Calculated properties

| Crystal | Symmetry | Functional | Formation enthalpy [eV atom⁻¹] |
|---|---|---|---|
| BiSn5Se7 | Cmcm, no. 63 | r2SCAN+rVV10 | -0.42 |
| Mg16Zn12Sn | Cm | DFT (r2SCAN) | -0.07 |